formula & space group & theory & formation energy per atom [eV per atom] & expt. \\
\hline
NiPd2Zn9 & P-1 & r2SCAN meta-GGA & -0.23 & - \\
Co1 Cu1 Hf4 & P4/mmm & r2SCAN meta-GGA & -0.19 & - \\
C6H10Cl4CuN8 & P21/c & r2SCAN+rVV10 & -0.10 & - \\
In1 N1 S2 Th1 & P4/nmm & r2SCAN meta-GGA & -1.49 & - \\
CrB-type LaGa & - & r2SCAN meta-GGA & -0.69 & - \\
In1 N1 Sr3 & Pm-3m & r2SCAN+rVV10 & -0.63 & - \\
Al1 Au1 Ca4 & P21/m & r2SCAN meta-GGA & -0.36 & - \\
Ir3 Si1 & I4/mcm & r2SCAN meta-GGA & -0.40 & formation enthalpy -36.7 kcal/mol (298 K) \\
Hf2 Zn1 Zr1 & P4mm & r2SCAN meta-GGA & -0.13 & - \\
Sr3Pd4P4 & Pmmm & r2SCAN meta-GGA & -1.04 & - \\
Ni1 Ru1 Sc1 Y1 & P4mm & r2SCAN meta-GGA & -0.45 & - \\
Ga3 Rh1 Y8 & P63mc & r2SCAN meta-GGA & -0.57 & - \\
Ir1 Pt2 Y3 Zn3 & P-62m & r2SCAN meta-GGA & -0.93 & - \\
La3 Ni2 Si3 & Cmcm & r2SCAN meta-GGA & -0.74 & - \\
Ca3 La2 Rh2 & C2/m & r2SCAN meta-GGA & -0.46 & - \\
Co1 Ge2 Np1 & Cmcm & r2SCAN meta-GGA & -0.50 & - \\
S8 Sc1 Ta4 & P63/mmc & r2SCAN meta-GGA & -1.48 & - \\
Ga3 H2 V7 & Cmmm & r2SCAN meta-GGA & -0.30 & - \\
Co1 Nb1 Rb1 S3 & P21/m & r2SCAN meta-GGA & -1.14 & - \\
beta-brass (CuZn) & Pm-3m & r2SCAN meta-GGA & -0.11 & formation enthalpy -24.1 kJ/mol (ordered) \\
Ag3 In1 Zn1 & P-1 & r2SCAN meta-GGA & -0.01 & - \\
Mn2CrSe4 & P-1 & r2SCAN meta-GGA & -0.81 & - \\
Ba1 Bi1 Pd1 Sb1 & Cmcm & r2SCAN+rVV10 & -0.83 & - \\
C12H10CoKN10 & C2/c & r2SCAN+rVV10 & -0.01 & - \\
Cr3 Pd1 Te8 & R-3m & r2SCAN+rVV10 & -0.33 & - \\
ScNbFe2 & P4/mmm & r2SCAN meta-GGA & 0.04 & - \\
Y2AgC & P21/m & r2SCAN meta-GGA & -0.33 & - \\
Cl4 K2 Ra1 & Cmcm & r2SCAN+rVV10 & -2.52 & - \\
Cs1 K1 O7 U2 & P4/mmm & r2SCAN meta-GGA & -3.02 & - \\
Cl7 Na3 U1 & P1 & r2SCAN+U & -2.06 & - \\
C10H13Cl3S2Se & P-1 & r2SCAN+rVV10 & -0.14 & - \\
Sc4TaN5 & Immm & r2SCAN meta-GGA & -2.03 & - \\